Calculated properties

We ran PBEsol on Al2 Mo1 Ta3 W2 (I4mm) and found that its formation energy is -0.06 eV per atom.
We ran PBEsol on a Si substitutional on Te (SiTe) in NiAs-type magnesium telluride (1/24 substitution) and found that its net spin moment of the cell is 2 μB and its largest spin moment on one atom is 0.663 μB.
We ran r²SCAN+rVV10 on neutral antisite As on the P sublattice (AsP) in As1 P3 (R3) (36-atom simulation cell, As-rich chemical potentials) and found that its formation energy is 0.13 eV.
We ran N12 on a neutral Se vacancy (site 5 of 5) in Cd8S2Se5Te (Cm) (32-atom cell, from the pure elements) (remark: doubtful: it includes the strain energy of another functional's geometry) and found that its formation energy is 2.64 eV.
When Al4 Ni5 Sc1 (P4/mmm) is calculated with PET-OMat-S (machine-learned potential), the elastic constant C44 is 89.96 GPa and the Poisson's ratio (Hill average) is 0.309.
When a (110)-oriented surface of Mo3 Ta2 (P4/mmm) (film thickness 9.0 Å) is calculated with MACE-MPA-0 (machine-learned potential), the surface energy is 2.78 J/m².
When a (100)-oriented surface of Mn1 Ni3 (I4/mmm) (film thickness 3.5 Å) is calculated with PBEsol (remark: not the ground state), the work function is 4.57 eV.
When C2 N3 Nb5 Ta5 (P3m1) is calculated with HSE06, the density of states within about 0.4 eV of the Fermi level is 0.329 states/eV per atom.
When the (010) surface of InAl2NAs2 (Cm) (5.6 Å film) is calculated with HSE06, the ionization potential is 5.44 eV.
We ran r²SCAN+D3(BJ) on a Sb substitutional on Se (SbSe) (site 2 of 3) in Hg6 S1 Se5 (C2) (1/15 substitution) and found that its net spin moment of the cell is 1 μB and its largest spin moment on one atom is 0.286 μB.
When the (100) surface of Fe8Pt (I4/mmm) (17.1 Å film) is calculated with PBEsol, the mean distance to the nearest neighbour is 2.416 Å, the distance between the film's outermost nuclei is 15.70 Å and the shortest distance between two atoms is 2.356 Å.
We ran HSE06 on a (10$\bar{1}$0)-oriented surface of Ca1 Sn2 Te3 (P$\bar{3}$m1) (film thickness 7.7 Å) and found that its surface energy is 0.38 J/m².
We ran PET-MAD-S 1.6 (machine-learned potential) on a (100)-oriented surface of Ag4 Cu1 (P4/nmm) (film thickness 8.6 Å) and found that its surface energy is 1.14 J/m².
We ran PBEsol on AgAu3Al4S2Te6 (P1) (remark: doubtful) and found that its hole mass (harmonic mean over directions) is 0.343 m_e.
When Cr1 Mo2 N2 Nb1 (P4mm) is calculated with PBEsol+DMFT, the largest lasting moment of a d shell in the paramagnet is 2.053 μB and the largest instantaneous moment of a d shell is 2.637 μB.
When the (10-11) surface of AlB2-type VB2 (P6/mmm) (3.9 Å film) is calculated with r2SCAN, the density of states within about 0.2 eV of the Fermi level is 0.325 states/eV per atom.